Calculated properties

Within SevenNet-0+D3(BJ) (machine-learned potential), trigonal TeP2O6F2 (P-3, No. 147) is found to have an elastic modulus C44 of 7.47 GPa and a Voigt-Reuss-Hill Poisson ratio ν_VRH of 0.238.

Hg5SeTe4 (I-4m2) was studied in PBEsol, where its elastic modulus C44 equals 20.36 GPa, its Voigt-Reuss-Hill Poisson ratio ν_VRH equals 0.356, its speed of sound (longitudinal, polycrystalline) equals 2.801 km/s, its aggregate shear-wave velocity VS equals 1.326 km/s and its Debye characteristic temperature from elastic data equals 138.1 K.